Simulation summary

La₂Zr₂O₇ (No. 227), Zn_Zr, 1 out of 8 by DD-r2SCANH -> theoretical largest gap near E_F 4.307 eV, theoretical E_gap (HOMO-LUMO) 1.014 eV, net μ_spin per cell 2 Bohr magnetons, largest atomic spin magnetic moment 0.302 Bohr magnetons
Al2B3P4As (R3m) by DFT (r2SCAN) -> ΔE_f -0.28 eV atom⁻¹
Y₅AgSe₃S (No. 8) by DFT (r2SCAN) -> cell volume per atom 23.9 Å³ per atom
NbW₂Mo₅ (No. 139), neutral V_Mo (next to 8 Mo), supercell size: 32 atoms, reference: pure elements by SCAN+rVV10 (remark: doubtful: it includes the strain energy of another functional's geometry) -> E_form 4.10 eV
(100) Cs₂CuAuCl₂Br₄ surface (No. 139), film 7.5 angstroms in thickness by DFT (PBEsol) -> electron affinity χ 4.94 eV
(110) LaTa₂Fe₃ surface (No. 123), film 8.6 angstroms in thickness by PET-OMat-S (machine-learned potential) -> surface energy per unit area 1.55 J m-2
In₂AuCoSb₂ (No. 166) by PET-OMat-S (machine-learned potential) -> lowest optical phonon frequency at Γ (imaginary shown as negative) 55.47 cm-1
La6GeAs3S2 (P-1) by DFT (r2SCAN) -> average DOS within approximately ±0.4 eV of the Fermi level 0.258 states/eV per atom
HfTiV2O8 (Cmmm) by DFT (PBEsol) -> cell volume per atom 10.5 Å³ per atom
Ti₂Nb₃Ge₃ (No. 193), Ti-site vanadium, 1 out of 8 by DFT (PBEsol) (remark: doubtful: the cells may differ in a second way, such as a distortion that only some of them made, so their differences needn't come from the stated change) -> average DOS within approximately ±0.4 eV of the Fermi level 0.869 states/eV per atom
Co₃NiAu₂Cu₂N₂ (No. 69) by DFT (LDA) -> average DOS within approximately ±0.4 eV of the Fermi level 0.881 states/eV per atom, spin polarization P close to the Fermi level -46.63 %, largest atomic spin magnetic moment 1.056 Bohr magnetons
NaLuSe2 (R-3m), (11-20) surface, 10.0 Å film by sX-LDA -> electron affinity χ 3.06 eV